Calculated properties

DFT-r2SCAN predicts that a Zn atom (bonded to 4 O; to 5 O without the defect; 2.42 Å from the defect) at an O vacancy (charge 0; the missing O was bonded to 2 In, 1 Ga and 1 Zn; nearest metals In at 2.0 Å, In at 2.1 Å, Ga at 2.4 Å, Zn at 2.4 Å and In at 3.2 Å) in amorphous InGaZnO4 (remark: such values missed their lab check; a learned potential made the glass) has a nuclear quadrupole coupling constant C_Q of ⁶⁷Zn of -20.3 MHz and a quadrupolar asymmetry parameter ηQ of 0.72.